Formula  Symmetry  Method  Remark  Result  experimental value
LiZn2AlO4  Pmn21  HSE  -  calculated least direct gap 4.50 eV  -
Ni11V8O32  P-1  r2SCAN+U  -  bulk modulus 130 GPa  -
Ta15C13  R-3m  r²SCAN  -  bulk modulus 319 GPa  -
Fe2O(PO4)  C2/c  r2SCAN+U  -  density 4.11 g/cm³; energy above competing phases 2 meV/atom  Fe2O(PO4) (Pnma): density = 4.18 g/cm³ (single crystal, direct density measurement)
K3SnBS5  P21/m  r2SCAN+rVV10  -  calculated band gap 2.5 eV  -
NbO(PO4)  P21/c  the study of doping limits (r2SCAN, against HSE06's band edges)  -  n-type doping limit below the conduction-band bottom -0.91 eV  -
Y2MgBe2Si2O10  P21/c  r²SCAN  -  bulk modulus 161 GPa  -
MgHg3Se4  P-43m  r2SCANh  -  volume 28 Å³ per atom  -
RbHfAsS  P21/c  r²SCAN  -  density 5.99 g/cm³; energy above competing phases 28 meV/atom; cohesive energy 4.56 eV/atom  -
Lu2Cu3AlS6  P31m  r²SCAN  -  formation energy -1.3 eV per atom  -
Th2CN  R-3m  HSE  -  net magnetic moment 0.0 μB per atom  -
In5O5(OH)Cl4  P21/m  optB86b-vdW  -  volume 18 Å³ per atom  -
MnRhTe4  P2/m  r²SCAN  the magnetic order is undecided  largest atomic moment 4.01 μB; magnetisation 0.28 T; size of the spin polarisation at Fermi level 12 %; lead of parallel spins over the best other order -1 meV per magnetic atom  -
CoAsP  P21/c  HSE  -  calculated band gap 0.7 eV  -
LaBi3S6  P21/m  r2SCAN+rVV10  -  volume 26 Å³ per atom  -
YBiO4  C2/c  r2SCAN+rVV10  -  calculated band gap 1.2 eV  -